Formula, System, Method, Remark, Result
gaseous B(CH2SiMe3)Cl2, name: dichloro(trimethylsilylmethyl)borane, B2GP-PLYP-D3(BJ)//ωB97X-D3(BJ), not checked against measurements; the ion is at best metastable, EA_ad -0.05 eV; first VDE of the corresponding monoanion 1.09 eV
gaseous CF2CCH, -, ωB97M-V//ωB97X-D3(BJ), not checked against measurements, EA_ad 1.17 eV
gaseous TiCl2(NH3), name: amminedichlorotitanium, B2GP-PLYP-D3(BJ)//ωB97X-D3(BJ), not checked against measurements; a ground state's spin is unsure, EA_ad 0.43 eV; first VDE of the corresponding monoanion 0.48 eV
gaseous CF3C≡CH, "name: 3,3,3-trifluoropropyne", PBE0-D3(BJ)//ωB97X-D3(BJ), this method's mean absolute error is over its lab check's limit; the ion is at best metastable, EA_ad -0.02 eV
gaseous ZnH(vinyl), name: hydrido(vinyl)zinc, CCSD(T)//ωB97X-D3(BJ), not checked against measurements; more diffuse functions might bind the anion more; the ion is at best metastable, EA_ad -0.36 eV; first VDE of the corresponding monoanion 0.22 eV
gaseous C6F14, name: perfluorohexane, PBE0-D3(BJ)//ωB97X-D3(BJ), not checked against measurements, adiabatic electron affinity (anion optimises to a greatly stretched structure) 0.15 eV; E(neutral) − E(anion) at the optimised anion geometry (strongly stretched) 3.23 eV
gaseous TaCl3(OtBu), name: (tert-butoxo)trichlorotantalum, ωB97M-V//ωB97X-D3(BJ), not checked against measurements; spin-contaminated, EA_ad 1.57 eV; first VDE of the corresponding monoanion 2.41 eV
gaseous BMe(OAc), name: (acetato)(methyl)boron, ωB97M-V//ωB97X-D3(BJ), not checked against measurements, EA_ad 0.71 eV